First-principles data

When Mn5Co (space group Cmmm) is calculated with r²SCAN, the log moment slope with log volume is 0.68 and the hydrostatic bulk modulus is 93.5 GPa.
We ran r²SCAN on orthorhombic MnCuBi2S5 (space group Cmc21) and found that its log moment slope with log volume is 0.08 and its hydrostatic bulk modulus is 24.8 GPa.
When Fe2P-type FeMnP is calculated with r²SCAN, the log moment slope with log volume is 0.60 and the hydrostatic bulk modulus is 187 GPa.
When NbMnFeGe (space group F-43m) is calculated with r²SCAN, the log moment slope with log volume is 1.98 and the hydrostatic bulk modulus is 145 GPa.